Simulation summary

amorphous In-Ga-O with In:Ga = 1:2, O atom (neighbours Ga at 1.85 Å (which has 4 O), Ga at 1.89 Å (4 O), Ga at 2.05 Å (5 O); 2.8 Å from the defect) at an O vacancy (charge +2; the missing O was bonded to 1 In and 2 Ga; nearest metals In at 2.1 Å, Ga at 2.2 Å, Ga at 2.4 Å, Ga at 3.0 Å and Ga at 3.7 Å) / r2SCAN ΔSCF (remark: not checked against measurements; a learned potential made the glass; includes a lasting rearrangement of the glass; without the cell's charged background, about 0.2 eV higher per unit of positive charge) / O 1s core-level shift (CLS) from the mean O binding energy in the pristine film: 0.31 eV
In-Ga-Zn oxide (amorphous, 3:2:1 metal atomic ratio), Ga atom (bonded to 5 O; 3.16 Å from the defect) at an O vacancy (charge 0; the missing O was bonded to 1 In, 1 Ga and 2 Zn; nearest metals Ga at 1.7 Å, Zn at 2.0 Å, In at 2.4 Å, Zn at 2.5 Å and Ga at 3.2 Å) / DFT (r2SCAN) (remark: not checked against measurements; a learned potential made the glass; with the core hole its sign may differ) / initial-state Ga 1s core-level shift (CLS) from the mean Ga binding energy in the defect-free film: 0.03 eV / ΔE_B(Ga 1s, initial state) with respect to the same site in the defect-free cell: 0.14 eV
ZrO2:Be (Pca2₁, 3.12% cation-site substitution, 1.56% of O sites vacant for charge balance), (001) layer under equibiaxial strain of -2%, one Zr31BeO63 special quasi-random cell, domain-wall-free switching through Pbcm with oxygen displaced across the cation layers / r2SCAN+rVV10 (remark: not checked against measurements) / transition-state energy for polarization switching, relative to the initial polar state: 120.9 meV per formula unit / total energy change on polarization reversal with the dopant configuration frozen: 11.1 meV per formula unit / P_s along c (ΔP/2): 68.6 μC/cm²
amorphous HfO2 with 6.7 OH per nm², loss peak (mostly the O-H stretch of OH bonded to two Hf) in the infrared difference spectrum (after less before, reacting groups only, field normal to the surface, 20 cm-1 line width) of the step O-H* + SiMe3(NMe2) → O-SiMe3* + HNMe2, 1.2 nm² cell / r2SCAN+rVV10 (remark: not checked against measurements; one small patch, and a learned potential made the glass; the product may have lower forms) / infrared (IR) absorption intensity lost per simulation cell, as for one line of the same height: 43 km/mol
gallium(III) nitride, potassium substituting for gallium, charge -1, spin 1/2, about Cs symmetry, nucleus: Ga with 4 N at 1.93 to 1.95 Å, 4.59 Å from the atom with the most spin, mean of 2 alike / DD-PBE0 on HSE06 geometries / ⁶⁹Ga quadrupole coupling constant: -3.66 MHz / ∫(ρ↑ − ρ↓) dV over the atom's Voronoi cell: 0.004 electrons
Ru2Al3 (I4/mmm), Nb migration by the vacancy mechanism, on Al's site, paired with a vacancy of Al / DFT (r2SCAN) (remark: not checked against measurements; a lower, disordered structure isn't counted) / binding energy of the solute–vacancy pair (positive values mean binding): 0.08 eV
TiN(100) surface carrying 5.6 adsorbed iodine atoms per nm², with no adsorbates beforehand, reaction I(g) → I(surface), 0.71 nm² surface cell / RPBE//r2SCAN+rVV10 (remark: not checked against measurements) / average ΔE of reaction over the coverage range from zero to the present coverage: -2.07 eV
monoclinic zirconium oxide (P2_1/c, monoclinic), platinum substituting for zirconium, charge +2, spin 1, about C1 symmetry, nucleus: O with 1 Pt at 1.96 Å and 2 Zr at 2.36 to 2.42 Å, with the most spin / PBEsol on HSE06 geometries (remark: a lower, rearranged state exists) / ¹⁷O A_iso: -9.88 MHz / anisotropic part b of the ¹⁷O hyperfine interaction (A∥ = a_iso + 2b): -33.1 MHz / ¹⁷O quadrupolar coupling constant C_Q: 7.84 MHz / ∫(ρ↑ − ρ↓) dV over the atom's Voronoi cell: 0.471 electrons
atomic H adsorbate on the Al termination of RuAl(100) after preadsorption of O to an areal density of 22.3 atoms/nm², surface cell area 1.07 nm² / r2SCAN+rVV10//rev-vdW-DF2 (remark: the same calculation in rev-vdW-DF2 missed its lab check on clean surfaces; the surface itself rearranges; may include a further rebuilding of the surface) / formation energy relative to H2(g): -0.14 eV
amorphous In-Zn oxide (In:Zn = 2:1), In atom (bonded to 5 O; to 6 O without the defect; 2.10 Å from the defect) at an O vacancy (charge +2; the missing O was bonded to 3 In; nearest metals In at 2.1 Å, In at 2.5 Å, In at 2.8 Å, Zn at 3.0 Å and Zn at 3.3 Å) / DFT (r2SCAN) (remark: not checked against measurements; a learned potential made the glass; includes a lasting rearrangement of the glass; without the cell's charged background, about 0.2 eV higher per unit of positive charge; with the core hole its sign may differ) / initial-state In 1s core-level shift (CLS) from the mean In binding energy in the defect-free film: 0.31 eV / ΔE_B(In 1s, initial state) with respect to the same site in the defect-free cell: 0.00 eV
aqueous cleavage of the Ge-Si bond of GeH2-Si on an edge of a ten-atom cage cut from silicon and capped with H, as on a (100) face, with Si elsewhere (a cluster model of SiGe) by water, direct reaction in pure water with no adduct, 3 more waters included explicitly, alternative to the lowest route found / r2SCAN-D4/SMD//B3LYP-D4 (remark: this method missed its lab check; ωB97M-V's barriers for Ge and SiGe are far above those from measured etch rates) / maximum Gibbs energy rise from the reactants or any minimum to a later transition state at 25 °C: 182.8 kJ/mol
a free-standing (-111) film of 6 cation layers cut from monoclinic (P21/c) ZrO2, with 2 H2O taken up on each face, doped with 1 Si for Zr per 44 Å² cell, dopants in the outermost cation layer / r2SCAN+rVV10 (remark: not checked against measurements; includes a lasting rearrangement of the host) / energy to dissolve Si, consuming low cristobalite and producing monoclinic ZrO2: 0.728 eV per Si
amorphous In-Zn-O with In:Zn = 1:5, O atom (bonded to 1 In and 3 Zn at 1.98 to 2.10 Å), defect-free, melt-quenched sample 5 / LAK on r2SCAN geometries (remark: such values missed their lab check; a learned potential made the glass; the sign means little, as η is near 1) / ¹⁷O quadrupolar coupling constant C_Q: 3.00 MHz
AlN (P63mc), Ge on Al's site at the perfect basal screw dislocation, Burgers vector 1/3⟨11-20⟩, line along ⟨11-20⟩, core structure: shuffle set, in the middle of a six-membered ring, one defect per 12.4 Å of line / DFT (r2SCAN) (remark: not checked against measurements) / core-site defect level (+1/-1) above bulk E_v: 3.12 eV / bulk defect level (+1/-1) above E_v: 4.15 eV
saddle-point configuration for an inward N hop at the Ru(10-11) surface, end states: most stable surface site and most stable subsurface site down to 2.15 Å, moving atom: the most weakly adsorbed of 7 N per cell (10.6 nm⁻²), others remain adsorbed / rev-vdW-DF2 (remark: the highest saddle may be that of a move along the surface) / height of N relative to the top atomic plane of the clean surface: 0.35 Å / shortest d(N–Ru): 1.90 Å / distance from N to its nearest N neighbor in the adlayer: 2.36 Å / AIM atomic charge q_N: -0.90 e
amorphous In-Ga-O with In:Ga = 1:1, Ga atom (bonded to 5 O at 1.86 to 1.99 Å), defect-free, melt-quenched sample 6 / r2SCAN with semicore states (remark: such values missed their lab check; a learned potential made the glass) / ⁷¹Ga quadrupolar coupling constant C_Q: 24.9 MHz
InN (P63mc) with O on 1.39% of the N sites (4.5×10²⁰ cm⁻³), periodic array of neutral dopants, at the undoped r2SCAN lattice, no spin-orbit coupling / TASK on r2SCAN geometries (remark: the same calculation in HSE06 missed its lab check) / optical bandgap increase with E_F raised rigidly in the undoped host bands to give the same electron count: 1.279 eV / m*_opt (undoped host, rigid bands, same electron concentration): 0.308 m_e / unscreened free-carrier plasma energy from rigid filling of the undoped host's conduction bands to the same electron concentration: 1.41 eV
(Si2O)≡B in place of (Si2O)≡Si• near the HfSiO4/Si(001) interface, bottom interface Si(001)/HfSiO4, no. 2, 0.6 Å on the Si side / HISS (remark: one site in one model; not checked against measurements) / passivation reaction energy (negative if exothermic) exchanging atoms with α-rhombohedral B and Si (Fermi level at mid-gap of Si): -0.39 eV
sellaite (magnesium difluoride), interstitial gold / DFT (r2SCAN) (remark: the guest may have taken a host atom's site) / Bader charge on Au for defect charge state q = +3: 1.57 e / Bader charge on Au for defect charge state q = +2: 1.17 e
NH2NH on the (321) surface of molybdenum precovered with 1.2 C6H6 species per nm², surface cell area 1.67 nm² / RPBE//rev-vdW-DF2 (remark: the same calculation in rev-vdW-DF2 missed its lab check on clean surfaces; the clean surface's cell may differ in width) / change in E_ads with respect to the pristine surface (positive = less strongly bound): 0.09 eV
amorphous In-Ga-Zn oxide (In:Ga:Zn = 4:1:1), O atom (of those within 4 Å) whose 1s level changes most at interstitial H (charge -1) / DFT (r2SCAN) (remark: such values missed their lab check; a learned potential made the glass; some sites aren't minima in HSE06; some sites include a lasting rearrangement of the glass; most sites probably have a lower form) / absolute value of C_Q(¹⁷O), averaged over 28 sites: 3.72 MHz / lowest absolute value of C_Q(¹⁷O) across 28 sites: 1.50 MHz / ¹⁷O NMR quadrupolar coupling magnitude abs(C_Q), highest of 28 sites: 6.47 MHz / standard deviation (1σ) of the magnitude of the ¹⁷O quadrupolar coupling constant C_Q over 28 sites: 1.57 MHz / ¹⁷O NMR quadrupolar coupling magnitude abs(C_Q), averaged over the 3 sites with 2 O–In and 1 O–Ga bonds each: 4.93 MHz / average of abs(C_Q) for oxygen-17 over the 3 sites where it is bound to 2 In, 1 Ga and 1 Zn: 2.67 MHz
amorphous In-Ga-Zn oxide (In:Ga:Zn = 1:4:1), O atom (bonded to 3 In; 3.54 Å from the defect) at interstitial H (charge -1; as a hydroxyl; nearest metals Ga at 2.5 Å, Zn at 2.7 Å, In at 2.7 Å, Ga at 3.0 Å and In at 3.0 Å) / DFT (r2SCAN) (remark: such values missed their lab check; a learned potential made the glass; it may ionize in a larger cell; metals trap two of the electrons, and in HSE06 such forms are almost never as stable as charge +1; includes a lasting rearrangement of the glass; the sign means little, as η is near 1) / ¹⁷O quadrupolar coupling constant C_Q: 3.31 MHz / EFG asymmetry parameter η: 0.94
bare Si0.5Ge0.5(100), with buckled dimers (p(2×2)), surface Ge atom (bonded to 3 Si, and to Si of the adsorbate; 0.4 Å below the adsorbate-free surface's top heavy atom) beside reacted SiH2Cl2 (split into ClH2Si (on Ge) and Cl (on Si)), coverage 0.82 per nm² / r2SCAN on r2SCAN+rVV10 geometries (remark: one random arrangement of the alloy; other products may be lower) / ground-state Bader charge of Ge: -0.36 e / Bader charge of Ge with the core hole (hole charge included): -1.16 e
tetragonal SrTiO3 (I4/mcm), Rh on Ti's site, net spin 3 μB at charge +2 and 2 μB at charge +1 / DD-r2SCAN + one-dimensional multiphonon theory with HSE06 coupling (remark: the carrier changes its orbital on the way; depends on the cell's size; may include a distortion of the host itself; such values missed their lab check badly, and real capture can be far faster) / hole capture cross-section σ_p at 300 K via direct multiphonon emission, defect charge q = +1 before capture: 2.1e-15 cm²
rhombohedral lanthanum aluminum oxide, strontium substituting for lanthanum, total spin moment of 2 μB in the +1 charge state and 1 μB in the 0 charge state / DD-r2SCAN (remark: from an extrapolated curve; such barriers missed their lab check, and real ones can be far lower) / classical barrier for hole capture at charge state 0 (configuration-coordinate diagram): 0.04 eV / Marcus hole-capture barrier, q = 0: 0.06 eV
an extra Ni atom in amorphous Y2O3, charge 0, mean over cells' lowest sites / DFT (r2SCAN) (remark: not checked against measurements; a learned potential made the glass; the glass settled further in some cells) / solution energy with bulk nickel as the reference state: 1.35 eV / solution energy with a gas-phase Ni atom as reference: -3.24 eV
cubic carbon (Fd-3m, cubic), substitutional hafnium, minimum-energy configuration at every charge state / hybrid DFT (HSE06) / lowest eigenvalue of the elastic dipole tensor in charge state -1, with the Fermi level at the VBM (positive for lattice expansion): 44.3 eV / middle eigenvalue of the elastic dipole tensor, charge state -1, E_F at the valence band maximum (positive for lattice expansion): 44.3 eV / maximum principal elastic dipole, charge -1, E_F − E_VBM = 0 (positive for expansion): 55.4 eV
rhombohedral Bi2Se3 (R-3m), Zn on Bi's site, with the pure elements as reservoirs / r2SCAN+rVV10 with HSE06 band edges (remark: not checked against measurements) / formation energy with the Fermi level at midgap: 0.07 eV / preferred defect charge q with the electron chemical potential at mid-gap: -1 e
reaction 1.362 W(s) + CO(g) → 0.02128 W17O47(s) + WC(s) / r2SCAN+rVV10//rev-vdW-DF2 (remark: not checked against measurements) / electronic energy change of the reaction, ΔE: -2.99 eV / ΔG_rxn (200 °C, each gas at 1 bar): -2.07 eV / ΔG_rxn (300 °C, each gas at 1 bar): -1.88 eV / ΔG_rxn (400 °C, each gas at 1 bar): -1.69 eV
Si(100)-(2×1):F with F–Si–Si–F dimers, O atom (in CH2O2; bonded to H and C) of reacted HCOOH (inserted into a surface Si-Si bond), coverage = 0.85/nm2 / PBEsol ΔSCF on r2SCAN+rVV10 geometries (remark: other products may be lower) / O 1s BE (vs. E_vac of the adsorbate-free surface, one-point calibration to experiment): 539.31 eV
gaseous ZnCl(NiPr2), name: chloro(diisopropylamido)zinc / G0W0@ωB97X-D3(BJ)//ωB97X-D3(BJ) (remark: not checked against measurements) / vertical ionization energy from occupied level 20 (counted from the HOMO, degenerate levels as one): 22.5 eV / vertical ionization energy from occupied level 21 (counted from the HOMO, degenerate levels as one): 23.2 eV / vertical ionization energy from occupied level 22 (counted from the HOMO, degenerate levels as one): 24.1 eV / vertical ionization energy from occupied level 23 (counted from the HOMO, degenerate levels as one): 25.2 eV / vertical ionization energy from occupied level 24 (counted from the HOMO, degenerate levels as one): 27.5 eV
amorphous In-Zn-O with In:Zn = 1:3, O atom (of those within 4 Å) whose 1s level changes most at an O vacancy (charge +2) / LAK with a full core hole on r2SCAN geometries (remark: such values missed their lab check; a learned potential made the glass; some sites include a lasting rearrangement of the glass) / O K-edge XAS centroid (528–548 eV, 1 eV broadening, calibrated to the measured ZnO peak), averaged over the 14 sites bonded to 1 In and 3 Zn: 538.46 eV / centre of gravity of the oxygen K-edge absorption spectrum over 528–548 eV, with 1 eV broadening and calibration to the measured peak of ZnO, averaged across the 8 sites with 4 Zn as bonded neighbours: 538.53 eV / chemical shift of the O K-edge NEXAFS onset from the same atom's defect-free value, mean across 34 sites: -0.21 eV / edge-onset shift ΔE in the O K-edge absorption spectrum versus the same atom in the defect-free host, lowest of 34 sites: -1.20 eV / O K-edge absorption onset shift relative to the same atom without the defect, maximum over 34 sites: 0.44 eV / 1σ scatter of the energy shift of the O K-edge XAS onset over 34 sites: 0.37 eV